Calculated properties

At the ωB97X-D3(BJ) level, the gas-phase oxidative addition Ir(Me-amd)(CO)2 + H2O → IrH(Me-amd)(OH)(CO)2 (Me-amd: N,N'-dimethylacetamidinate) shows a Hirshfeld (stockholder) charge of iridium in the product of 0.25 e.